* NaRhSe2 (R-3m): r²SCAN-L hole conductivity effective mass (directional harmonic mean) 1.685 mₑ
* HfTiSn₂S₄Se₄ (P1, triclinic): HSE06+D3(BJ) cell volume per atom 22.4 A^3/atom
* Pd₄S (tetrapalladium sulfide) (P4̄2₁c, tetragonal), -1% uniaxial strain along [110]: PBEsol lowest zone-center optical phonon frequency (negative if imaginary) 59.86 cm⁻¹
* Ga2AlAs3 (I-4m2), +2% biaxial strain in the (001) plane: HSE06 calculated energy gap 1.44 eV